DFT results

According to optB86b-vdW on r2SCAN geometries, Cd migration by the vacancy mechanism in V2AlC (space group P63/mmc) (on Al's site, paired with a vacancy of Al) (remark: the same calculation in r2SCAN missed its lab check) has a Q at fixed vacancy concentration of 0.73 eV. At the RPBE on r2SCAN geometries level, vacancy-assisted lanthanum migration in molybdenum phosphide (space group P-6m2) (on Mo's site, paired with a vacancy of Mo) (remark: the same calculation in r2SCAN missed its lab check; a structure wasn't relaxed in its final electronic state; a saddle isn't fully relaxed; an upper bound) shows a Q at fixed vacancy concentration of 3.30 eV. At the RPBE on r2SCAN geometries level, vacancy-assisted osmium migration in nickel monoaluminide (space group Pm-3m) (on Ni's site, paired with a vacancy of Ni) (remark: the same calculation in r2SCAN missed its lab check) shows a Q at fixed vacancy concentration of 3.48 eV. According to RPBE on r2SCAN geometries, vacancy-assisted silver migration in titanium monosilicide (space group Pnma) (on Ti's site, paired with a vacancy of Ti, axes b < c < a) (remark: the same calculation in r2SCAN missed its lab check) has a Q at fixed vacancy concentration of 2.69 eV.